Computed values

amorphous In2O3, In atom (bonded to 5 O; 3.15 Å from the defect) at interstitial H (charge -1; as H on metal; nearest metals In at 2.1 Å, In at 2.2 Å, In at 2.4 Å, In at 2.5 Å and In at 3.2 Å) | HSE06 on r²SCAN geometries (remark: such values missed their lab check, which had only other elements; a learned potential made the glass; usually not the lowest form at this charge; includes a lasting rearrangement of the glass) | C_Q(¹¹⁵In) 111 MHz
amorphous In-Ga-Zn oxide (In:Ga:Zn = 4:1:1), In atom (bonded to 6 O; to 5 O without the defect; 2.50 Å from the defect) at interstitial H (charge +1; as a hydroxyl; nearest metals In at 2.5 Å, In at 2.6 Å, In at 2.6 Å, In at 2.7 Å and Ga at 2.8 Å) | HSE06 on r²SCAN geometries (remark: such values missed their lab check, which had only other elements; a learned potential made the glass) | C_Q(¹¹⁵In) -332 MHz
amorphous In-Zn oxide (In:Zn = 2:1), In atom (bonded to 6 O at 2.07 to 2.45 Å), defect-free, quenched sample 3 | HSE06 on r²SCAN geometries (remark: such values missed their lab check, which had only other elements; a learned potential made the glass; the sign means little, as η is near 1) | C_Q(¹¹⁵In) -214 MHz
amorphous InGaZnO_x (In/Ga/Zn molar ratio 10/1/1), In atom (with a share of the trapped electrons; neighbours O at 2.08, 2.17 and 2.19 Å; nearest metal In at 2.93 Å; 2.66 Å from the defect) at interstitial H (charge -1; as a hydroxyl; nearest metals In at 2.6 Å, In at 2.6 Å, In at 2.7 Å, In at 2.8 Å and In at 3.1 Å) | r2SCAN (remark: such values missed their lab check, which had only other elements; a learned potential made the glass; it may ionize in a larger cell; metals trap two of the electrons, and in HSE06 such forms are almost never as stable as charge +1) | C_Q(¹¹⁵In) -356 MHz | asymmetry parameter of the nuclear quadrupole interaction 0.15
amorphous InGaZnO_x (In/Ga/Zn molar ratio 5/1/3), In atom (bonded to 5 O; 2.57 Å from the defect) at interstitial H (charge -1; as a hydroxyl; nearest metals Zn at 2.6 Å, Zn at 2.6 Å, In at 2.6 Å, In at 2.6 Å and Ga at 2.7 Å) | r2SCAN (remark: such values missed their lab check, which had only other elements; a learned potential made the glass; metals trap two of the electrons, and in HSE06 such forms are almost never as stable as charge +1; includes a lasting rearrangement of the glass; the sign means little, as η is near 1) | C_Q(¹¹⁵In) 169 MHz | asymmetry parameter of the nuclear quadrupole interaction 0.93
amorphous InGaZnO_x (In/Ga/Zn molar ratio 2/1/3), In atom (bonded to 5 O; to 6 O without the defect; 2.66 Å from the defect) at an O vacancy (charge +2; the missing O was bonded to 2 In and 1 Zn; nearest metals Zn at 2.4 Å, Zn at 2.6 Å, In at 2.7 Å, In at 3.0 Å and In at 3.1 Å) | LAK on r²SCAN geometries (remark: such values missed their lab check, which had only other elements; a learned potential made the glass) | C_Q(¹¹⁵In) 302 MHz
amorphous InGaO_x (In/Ga = 3/1), In atom (bonded to 6 O; 3.60 Å from the defect) at an O vacancy with one H 2.6 Å away (charge -1; as H on metal; the missing O was bonded to 3 In; the metals nearest to the vacant site are In at 1.6 Å, In at 2.2 Å, In at 2.5 Å, In at 2.8 Å and Ga at 3.0 Å) | r2SCAN (remark: such values missed their lab check, which had only other elements; a learned potential made the glass; it may ionize in a larger cell; metals trap two of the electrons, and in HSE06 such forms are almost never as stable as charge +1) | C_Q(¹¹⁵In) -177 MHz | asymmetry parameter of the nuclear quadrupole interaction 0.69
amorphous InZnO_x (In/Zn = 5/1), In atom (bonded to 5 O and 1 H; to 5 O without the defect; 2.24 Å from the defect) at an O vacancy holding one H (charge +1; as H on metal; the missing O was bonded to 3 In; nearest metals In at 2.0 Å, In at 2.0 Å, In at 2.2 Å, Zn at 3.3 Å and In at 3.6 Å) | HSE06 on r²SCAN geometries (remark: such values missed their lab check, which had only other elements; a learned potential made the glass) | C_Q(¹¹⁵In) 396 MHz
amorphous In-Ga-Zn oxide (In:Ga:Zn = 3:1:1), In atom (bonded to 5 O; 3.88 Å from the defect) at an O vacancy (charge +2; the missing O was bonded to 1 In and 2 Ga; nearest metals Ga at 2.1 Å, Ga at 2.2 Å, In at 2.8 Å, In at 3.4 Å and In at 3.5 Å) | HSE06 on r²SCAN geometries (remark: such values missed their lab check, which had only other elements; a learned potential made the glass) | C_Q(¹¹⁵In) 153 MHz
amorphous InGaO_x (In/Ga = 2/1), In atom (bonded to 4 O at 1.99 to 2.20 Å), sample 5, generated by quenching, no defect introduced | r2SCAN (remark: such values missed their lab check, which had only other elements; a learned potential made the glass) | C_Q(¹¹⁵In) -348 MHz | asymmetry parameter of the nuclear quadrupole interaction 0.55
amorphous InGaZnO_x (In/Ga/Zn molar ratio 1/4/1), In atom (bonded to 6 O; 3.55 Å from the defect) at an O vacancy holding one H (charge -1; as H on metal; the missing O was bonded to 1 In and 2 Ga; nearest metals Ga at 1.8 Å, Ga at 2.0 Å, In at 2.5 Å, Zn at 3.3 Å and Ga at 3.4 Å) | LAK on r²SCAN geometries (remark: such values missed their lab check, which had only other elements; a learned potential made the glass; it may ionize in a larger cell; metals trap two of the electrons, and in HSE06 such forms are almost never as stable as charge +1) | C_Q(¹¹⁵In) 133 MHz
amorphous InGaZnO_x (In/Ga/Zn molar ratio 2/3/1), In atom (bonded to 5 O; 3.86 Å from the defect) at an O vacancy (charge +2; the missing O was bonded to 2 Ga and 1 Zn; nearest metals Zn at 2.2 Å, In at 2.5 Å, Ga at 2.7 Å, Ga at 3.0 Å and Zn at 3.2 Å) | LAK on r²SCAN geometries (remark: such values missed their lab check, which had only other elements; a learned potential made the glass) | C_Q(¹¹⁵In) 350 MHz
amorphous In-Zn oxide (In:Zn = 1:3), In atom (bonded to 5 O at 2.09 to 2.28 Å), defect-free, quenched sample 5 | HSE06 on r²SCAN geometries (remark: such values missed their lab check, which had only other elements; a learned potential made the glass) | C_Q(¹¹⁵In) 177 MHz
a-InGaZnO4 (cooling rate 3 K/ps), In atom (bonded to 6 O at 2.07 to 2.23 Å), sample 6, generated by quenching, no defect introduced | HSE06 on r²SCAN geometries (remark: such values missed their lab check, which had only other elements; a learned potential made the glass) | C_Q(¹¹⁵In) 127 MHz
amorphous In-Zn oxide (In:Zn = 1:1), In atom (bonded to 5 O; to 6 O without the defect; 2.46 Å from the defect) at an O vacancy (charge +2; the missing O was bonded to 3 In and 1 Zn; nearest metals Zn at 1.8 Å, In at 2.5 Å, In at 2.7 Å, In at 2.7 Å and Zn at 3.0 Å) | HSE06 on r²SCAN geometries (remark: such values missed their lab check, which had only other elements; a learned potential made the glass; includes a lasting rearrangement of the glass) | C_Q(¹¹⁵In) 390 MHz
amorphous InGaZnO_x (In/Ga/Zn molar ratio 2/2/1), In atom (bonded to 6 O; 2.71 Å from the defect) at interstitial H (charge +1; as a hydroxyl; nearest metals In at 2.7 Å, Zn at 2.9 Å, In at 3.0 Å, Zn at 3.0 Å and In at 3.0 Å) | r2SCAN (remark: such values missed their lab check, which had only other elements; a learned potential made the glass; includes a lasting rearrangement of the glass) | C_Q(¹¹⁵In) -220 MHz | asymmetry parameter of the nuclear quadrupole interaction 0.36
amorphous InGaO_x (In/Ga = 1/1), In atom (bonded to 6 O at 2.08 to 2.49 Å), sample 6, generated by quenching, no defect introduced | r2SCAN (remark: such values missed their lab check, which had only other elements; a learned potential made the glass) | C_Q(¹¹⁵In) -214 MHz | asymmetry parameter of the nuclear quadrupole interaction 0.40
amorphous InGaZnO_x (In/Ga/Zn molar ratio 2/1/1), In atom (with a share of the trapped electrons; neighbours O at 2.12, 2.14, 2.16 and 2.45 Å; nearest metal Zn at 2.75 Å; 3.15 Å from the defect) at interstitial H (charge -1; as a hydroxyl; nearest metals Zn at 2.4 Å, Zn at 2.4 Å, Ga at 2.8 Å, In at 2.9 Å and Ga at 3.0 Å) | HSE06 on r²SCAN geometries (remark: such values missed their lab check, which had only other elements; a learned potential made the glass; it may ionize in a larger cell; metals trap two of the electrons, and in HSE06 such forms are almost never as stable as charge +1; the sign means little, as η is near 1) | C_Q(¹¹⁵In) -282 MHz | asymmetry parameter of the nuclear quadrupole interaction 0.99
amorphous In-Ga-Zn oxide (In:Ga:Zn = 3:2:1), In atom (bonded to 6 O; 3.73 Å from the defect) at an O vacancy holding one H (charge +1; as H on metal; the missing O was bonded to 1 In, 1 Ga and 1 Zn; nearest metals Ga at 1.8 Å, Zn at 1.9 Å, In at 2.3 Å, Ga at 3.2 Å and Ga at 3.5 Å) | r2SCAN (remark: such values missed their lab check, which had only other elements; a learned potential made the glass) | C_Q(¹¹⁵In) 271 MHz | asymmetry parameter of the nuclear quadrupole interaction 0.88
amorphous InZnO_x (In/Zn = 1/5), In atom (bonded to 6 O at 2.13 to 2.23 Å), sample 3, generated by quenching, no defect introduced | HSE06 on r²SCAN geometries (remark: such values missed their lab check, which had only other elements; a learned potential made the glass) | C_Q(¹¹⁵In) 104 MHz
amorphous In-Ga-Zn oxide (In:Ga:Zn = 1:1:2), In atom (bonded to 6 O; 3.72 Å from the defect) at an O vacancy holding two H (charge 0; as two H on metals; the missing O was bonded to 1 In, 1 Ga and 2 Zn; nearest metals In at 2.1 Å, Zn at 2.1 Å, Zn at 2.1 Å, Ga at 2.5 Å and Zn at 3.4 Å) | HSE06 on r²SCAN geometries (remark: such values missed their lab check, which had only other elements; a learned potential made the glass) | C_Q(¹¹⁵In) 161 MHz
amorphous In-Ga-Zn oxide (In:Ga:Zn = 1:3:2), In atom (neighbours O at 2.09, 2.09, 2.14, 2.18 and 2.21 Å; nearest metal Ga at 3.25 Å; 2.48 Å from the defect) at interstitial H (charge +1; as a hydroxyl; nearest metals Zn at 2.4 Å, In at 2.5 Å, Zn at 2.6 Å, Ga at 2.8 Å and Zn at 3.5 Å) | r2SCAN (remark: such values missed their lab check, which had only other elements; a learned potential made the glass) | C_Q(¹¹⁵In) 227 MHz | asymmetry parameter of the nuclear quadrupole interaction 0.08
amorphous InGaZnO_x (In/Ga/Zn molar ratio 5/1/6), In atom (bonded to 5 O; 3.52 Å from the defect) at interstitial H (charge -1; as H on metal; nearest metals Zn at 1.6 Å, In at 2.0 Å, In at 3.3 Å, In at 3.3 Å and Zn at 3.4 Å) | r2SCAN (remark: such values missed their lab check, which had only other elements; a learned potential made the glass; usually not the lowest form at this charge) | C_Q(¹¹⁵In) 236 MHz | asymmetry parameter of the nuclear quadrupole interaction 0.81
amorphous InGaZnO_x (In/Ga/Zn molar ratio 1/2/1), In atom (bonded to 5 O at 2.06 to 2.39 Å), sample 6, generated by quenching, no defect introduced | r2SCAN (remark: such values missed their lab check, which had only other elements; a learned potential made the glass) | C_Q(¹¹⁵In) -323 MHz | asymmetry parameter of the nuclear quadrupole interaction 0.18
amorphous InGaZnO_x (In/Ga/Zn molar ratio 3/1/2), In atom (bonded to 6 O; 3.43 Å from the defect) at interstitial H (charge +1; as a hydroxyl; nearest metals In at 2.5 Å, Ga at 2.5 Å, In at 2.6 Å, In at 2.7 Å and Zn at 2.8 Å) | LAK on r²SCAN geometries (remark: such values missed their lab check, which had only other elements; a learned potential made the glass) | C_Q(¹¹⁵In) 112 MHz
amorphous InGaZnO_x (In/Ga/Zn molar ratio 2/1/2), In atom (bonded to 5 O at 2.03 to 2.21 Å), sample 5, generated by quenching, no defect introduced | r2SCAN (remark: such values missed their lab check, which had only other elements; a learned potential made the glass) | C_Q(¹¹⁵In) 226 MHz | asymmetry parameter of the nuclear quadrupole interaction 0.85
amorphous In-Ga oxide (In:Ga = 1:2), In atom (bonded to 5 O at 2.05 to 2.16 Å), defect-free, quenched sample 6 | HSE06 on r²SCAN geometries (remark: such values missed their lab check, which had only other elements; a learned potential made the glass) | C_Q(¹¹⁵In) 84 MHz
amorphous InGaZnO_x (In/Ga/Zn molar ratio 4/2/3), In atom (neighbours O at 2.10, 2.13, 2.15, 2.15 and 2.20 Å; nearest metal Zn at 3.24 Å; 2.14 Å from the defect) at an O vacancy (charge +2; the missing O was bonded to 2 In, 1 Ga and 1 Zn; nearest metals In at 2.1 Å, Zn at 2.3 Å, Ga at 2.5 Å, In at 2.7 Å and In at 3.4 Å) | r2SCAN (remark: such values missed their lab check, which had only other elements; a learned potential made the glass) | C_Q(¹¹⁵In) 239 MHz | asymmetry parameter of the nuclear quadrupole interaction 0.19